{"formula": "gas-phase dissociative electron attachment e⁻ + LaMe → La⁻ + CH3", "xc": "ωB97M-V//ωB97X-D3(BJ)", "remark": "not checked against measurements; an atom's spin-orbit lowering may be too small", "minimum energy thermochemically required for the reaction at 0 K [eV]": 2.45}
{"formula": "the reaction WF5* → WF4* + F* on Si-terminated tetragonal WSi2(112)", "xc": "harmonic transition-state theory on optB88-vdW//rev-vdW-DF2", "remark": "the same calculation in rev-vdW-DF2 missed its lab check on barriers; further bonds break past the saddle", "log10(k1/s⁻¹), forward step, T = 200 °C": 12.2, "log10(k1/s⁻¹), forward step, T = 300 °C": 12.3, "log10(k1/s⁻¹), forward step, T = 400 °C": 12.4, "base-10 logarithm of the per-site reverse rate constant in s⁻¹ at 300 °C and unit coverages": 5.2}
{"formula": "CuAu-ordered Ga₀.₅Al₀.₅As", "case": "substitutional Cr on the Ga site, ordered alloy, chemical potentials referenced to the elemental phases", "xc": "rev-vdW-DF2 with HSE06 band edges", "remark": "not checked against measurements", "formation energy for EF in the middle of the band gap [eV]": 1.84, "lowest-formation-energy charge state at midgap [e]": 0.00}
{"formula": "(0001) surface of β-Si₃N₄ with 6.0 OH and 6.0 NH groups per square nanometre", "case": "reaction O-H* + HfCpCl3 → O-HfCl3* + CpH (HfCpCl3 = trichloro(cyclopentadienyl)hafnium), lateral cell area 1.50 nm², under 10 Pa of gas", "xc": "transition-state theory on r²SCAN+rVV10", "remark": "this method missed its lab check on sticking probabilities; includes a surface proton's move; the slab has a lower form; with estimated vibrations", "log10(A / s⁻¹) for the reaction from the adsorbed state at 250 °C": 13.1, "log10 of the forward rate constant from the adsorbed state (s⁻¹) at 250 °C": -2.4}
{"formula": "TaF₅ on α-cristobalite SiO₂(101) with 2.4 trimethylsiloxy and 2.4 OH groups per nm²", "case": "molecularly adsorbed at 0.61 per nm²", "xc": "r²SCAN+rVV10", "remark": "distant slab atoms move, so it may depend on the cell's size; one of several forms of this termination", "shortest Ta-O bond length between adsorbate and surface [Å]": 2.22, "d_min(H···F) for O-H···F hydrogen bonds donated by the surface [Å]": 1.89, "largest Δr(Ta–F) upon adsorption [Å]": 0.060}
{"formula": "Al₀.₇₅Sc₀.₂₅N in the NaCl (B1) structure with 12.5% silicon on the metal sites and compensating metal vacancies on 4.17% of them", "case": "0 GPa, Al₂₈Sc₁₂Si₆N₄₈ quasirandom supercell, single configuration", "xc": "r2SCAN", "remark": "not checked against measurements", "lattice parameter a [Å]": 4.164}
{"formula": "peroxide O-O bond arising from self-trapping of holes (net charge +2) in amorphous In-Ga-Zn-O with [In]:[Ga]:[Zn] = 4:1:1", "case": "within a few Å of a VBM O site, initial bond lengths: O–Zn 1.98 Å, O–In 2.05 and 2.13 Å", "xc": "HSE06", "remark": "a learned potential made the glass; not checked against measurements, and a related check on crystals missed; one site in one model", "charge-state transition level (2+/0) under the CBM [eV]": 1.22, "charge-state transition level (2+/0) referenced to the VBM [eV]": 1.01}
{"formula": "a 2-atom Ir cluster on monolayer MoSe2", "case": "lowest heaped or upright form", "xc": "r²SCAN+rVV10", "remark": "the program warned about an electronic state", "smallest Ir-Ir separation within the cluster [Å]": 2.29, "shortest bond length to surface Se [Å]": 2.41, "net atomic charge summed over the cluster, Bader method [e]": -0.08, "total Hirshfeld spin moment of the cluster [μB]": 3.1, "adhesion energy from a single-point free-cluster reference at the supported geometry (positive if bound) [eV]": 2.71}